Calculated properties

* TaNbC2 in Cm, -0.5% uniaxial strain along [001]: PBEsol longest distance from C to its first shell of neighbours 2.236 Å, mean transverse strain 0.127 %
* CrW2CN2 in Amm2, -0.5% strain applied along the [100] axis: PBEsol longest distance from C to its first shell of neighbours 2.157 Å, mean transverse strain 0.099 %
* CoCuC2 in Amm2, at 3 GPa: PBE (remark: doubtful: the run may have ended in a false, metastable or unconverged electronic or spin state) longest distance from C to its first shell of neighbours 1.468 Å, change in volume -3.879 %
* HfZrCN in Cm, +0.8% strain applied along the [100] axis: LDA longest distance from C to its first shell of neighbours 2.288 Å, mean transverse strain -0.185 %